Simulation summary

With DFT (LDA), we obtain for BiTeO4 (Cc) a theoretical widest gap near the Fermi level of 2.318 eV and a theoretical gap between filled and empty levels of 2.318 eV.
With hybrid DFT (HSE06), we obtain for a Sb-for-Te substitution (site 2 of 4) in Cd3STe2 (P1, triclinic) (1-in-8 replacement) a theoretical widest gap near the Fermi level of 0.368 eV and a theoretical gap between filled and empty levels of 0.000 eV.